Computed values

crystal	space group	system	functional	result
(010) HfW2TiO8 surface	Imm2, no. 44	10.2 Å film	r2SCAN	mean NN distance 1.921 Å; z_max − z_min of the slab's atomic positions 9.362 Å; smallest interatomic separation 1.789 Å
(11-20) Pb2CdSn2S5 surface	R-3m, no. 166	6.1 Å film	r2SCAN	valence band maximum below the vacuum level 4.53 eV